Simulation summary

formula	space group	functional	result
Ge5P6Se5	Pm	r²SCAN+rVV10	crystal density 4.32 g/cm^3; energy above the lowest-energy combination of other phases 45 meV atom⁻¹; E_coh 3.56 eV/atom
Se5S	C2/c	r²SCAN+rVV10	crystal density 4.27 g/cm^3; energy above the lowest-energy combination of other phases 40 meV atom⁻¹; E_coh 2.72 eV/atom
DyZnGa	P63/mmc	r2SCAN	crystal density 8.30 g/cm^3; energy above the lowest-energy combination of other phases 42 meV atom⁻¹; N(EF) 0.60 per eV per atom
Ta3V2SiC	Fd-3m	PBEsol	crystal density 11.82 g/cm^3; energy above the lowest-energy combination of other phases 65 meV atom⁻¹; N(EF) 0.58 per eV per atom
TlGe₂Te₃	P3̄1m	r²SCAN+rVV10	crystal density 6.11 g/cm^3; energy above the lowest-energy combination of other phases 45 meV atom⁻¹; E_coh 3.11 eV/atom; N(EF) 0.04 per eV per atom
AgScS₂	P3̄m1	r²SCAN+rVV10	crystal density 4.75 g/cm^3; energy above the lowest-energy combination of other phases -15 meV atom⁻¹; E_coh 4.82 eV/atom
La₂Ga₂As	R3̄m	r²SCAN+rVV10	crystal density 6.31 g/cm^3; energy above the lowest-energy combination of other phases 15 meV atom⁻¹; E_coh 4.72 eV/atom; N(EF) 0.45 per eV per atom
YSc2Al9	P4/mmm	r2SCAN	crystal density 3.29 g/cm^3; energy above the lowest-energy combination of other phases 16 meV atom⁻¹; E_coh 4.17 eV/atom; N(EF) 0.29 per eV per atom